Simulation summary

crystal  symmetry  theory  result
Ba₂Sb₂Te₃  R3̄m  HSE06 with spin-orbit coupling  ΔEg (smallest vertical gap minus band gap, HSE06 with SOC) 0.00 eV; Eg(HSE06) − Eg(HSE06+SOC) -0.55 eV; non-SOC HSE06 bandgap 0.00 eV
ZrLiNTe  P3m1  r²SCAN+rVV10  magnetic moment per atom 0.00 μB/atom
RuCa₂O₅  C2  r2SCAN  V/N 12.0 Å³/atom
Sn₂LiNa  R3̄m  r2SCAN  density 4.24 g/cc; energy above the convex hull of competing phases 56 meV/atom; E_coh per atom 2.54 eV atom⁻¹; N(EF) 0.23 per eV per atom